crystal; system; theory; remark; result
zinc-blende Si0.5Ge0.5; native Si interstitial, an ordered alloy, charge 0, C1 symmetry, local vibrational mode: the 3rd highest of 4, in a phonon gap; DFT-r2SCAN; its lab check passed, but had no case like this; "harmonic vibrational frequency shift on substituting ³⁰Si for the defect's ²⁸Si -2.5 cm⁻¹; isotope shift of the harmonic wavenumber (³⁰Si in place of ²⁸Si at a Si 2.50 Å from the defect's Si) -3.9 cm-1"
WCl5 adsorbed on a β-Si3N4(0001) surface terminated with 6.0 OH nm⁻² and 6.0 NH nm⁻²; coverage 0.67 per nm², intact; r2SCAN+rVV10; "the surface is metastable, as it has a lower form; a bond of the surface opens"; "adsorbate net charge from Bader analysis -0.26 e; vacuum level shift upon adsorption 0.43 eV; modulus of the adsorbate's Hirshfeld-projected spin magnetic moment 0.99 Bohr magnetons"